DFT results

DFT-r2SCAN predicts that Cd₄SSeTe₂ [C2/m] has a mean distance from the Cd site to its 6 nearest neighbours of 2.924 Å. DFT-PBEsol gives CdSnS [P2<sub>1</sub>/m] a mean distance from the Cd site to its 6 nearest neighbours of 3.003 Å. r²SCAN+rVV10 predicts that H4CdO2F2 [C2/m] has a mean distance from the Cd site to its 6 nearest neighbours of 2.253 Å. DFT-r2SCAN gives Cd<sub>4</sub>SnSTe<sub>2</sub>Se<sub>2</sub> [C2/m] a mean distance from the Cd site to its 6 nearest neighbours of 2.935 Å. DFT-PBEsol gives SrCd<sub>4</sub>O<sub>5</sub> [C2/m] a mean distance from the Cd site to its 6 nearest neighbours of 2.375 Å. r²SCAN+rVV10 predicts that SrCdSCl<sub>2</sub> [P2/m] has a mean distance from the Cd site to its 6 nearest neighbours of 2.724 Å. DFT-PBEsol predicts that Sn<sub>3</sub>Cd<sub>3</sub>STe<sub>5</sub> [Cm] has a mean distance from the Cd site to its 6 nearest neighbours of 3.016 Å. DFT-HSE06 gives Cd2Nb2O7 [C2/m] a mean distance from the Cd site to its 6 nearest neighbours of 2.322 Å. DFT-PBEsol gives Cd<sub>2</sub>Sn<sub>2</sub>S<sub>3</sub>Te [Cm] a mean distance from the Cd site to its 6 nearest neighbours of 2.845 Å. DFT-r2SCAN gives SnCd<sub>5</sub>SeTe<sub>5</sub> [Pm] a mean distance from the Cd site to its 6 nearest neighbours of 3.239 Å. DFT-r2SCAN gives Mg<sub>2</sub>SnCdSe<sub>4</sub> [C2/m] a mean distance from the Cd site to its 6 nearest neighbours of 2.879 Å. DFT-r2SCAN predicts that Cd<sub>4</sub>Zn<sub>2</sub>S<sub>3</sub>Se<sub>3</sub> [C2/m] has a mean distance from the Cd site to its 6 nearest neighbours of 2.783 Å. DFT-r2SCAN predicts that Cd₆STeSe₄ [No. 12] has a mean distance from the Cd site to its 6 nearest neighbours of 2.864 Å. DFT-PBEsol predicts that Pb<sub>2</sub>SnCdTe<sub>4</sub> [C2/m] has a mean distance from the Cd site to its 6 nearest neighbours of 3.041 Å.